| crystal | symmetry | system | functional | V/N [A^3/atom] |
|---|---|---|---|---|
| monoclinic PbAgBr₃ | Pm | biaxially strained by +1.2% in the (001) plane | MACE-MPA-0 (machine-learned potential) | 39.0 |
| cubic Rh₆Sm₂BC | Fm-3m | - | DFT-HSE06 | 14.6 |
| tetragonal GeSi₃C₄ | P-4m2 | uniaxially strained by -3% along [001] | DFT-PBEsol | 10.6 |
| orthorhombic Y₂La₂O₄TeSe | Amm2 | biaxially strained by -2% in the (001) plane | MACE-MPA-0+D3(BJ) (machine-learned potential) | 18.9 |